{"compound": "Sr2Pt3Sn", "space_group": "R-3m", "system": "substitutional La impurity at the Sr site, 1 out of 8", "method": "vdW-DF2", "D(E) averaged from about 0.4 eV below to about 0.4 eV above E_F [states/eV per atom]": 0.465}
{"compound": "In6P2As3Sb", "space_group": "P3m1", "system": "neutral vacancy on the In sublattice (site 2 of 6), 36-site supercell", "method": "DFT-PBEsol", "D(E) averaged from about 0.4 eV below to about 0.4 eV above E_F [states/eV per atom]": 0.525}
{"compound": "V4Au2CN", "space_group": "P-3m1", "system": "substitutional Si impurity at the C site, 1 out of 4", "method": "DFT-HSE06", "D(E) averaged from about 0.4 eV below to about 0.4 eV above E_F [states/eV per atom]": 0.523}
{"compound": "SrMgZnGe2", "space_group": "I-4m2", "system": "(100) surface plane, 6.6 Å thick film", "method": "SG4", "remark": "doubtful: it includes the strain energy of another functional's geometry", "surface energy σ [J m⁻²]": 0.97}